Crystal & Symmetry & System & Functional & Remark & Result \\
\hline
Ti2MoNi & Fm-3m & - & DFT-PBEsol & - & formation energy per atom -0.3 eV/atom \\
Ag4AuSnSb2 & P-4m2, no. 115 & - & rMS-RPBEl & - & formation energy per atom 0.0 eV/atom \\
Ag2FeCuP2O8 & P-4, no. 81 & - & DFT-HSE06 & doubtful: it relaxed to a cell whose proportions differ from the given one's by over 8% & computed E_g 1.5 eV \\
C20F14N4 & P-1, no. 2 & P = 3 GPa & HSE06+D3(BJ) & - & computed minimum direct band gap 2.398 eV; harmonic average of the effective mass of holes over crystal directions 4.103 m_0 \\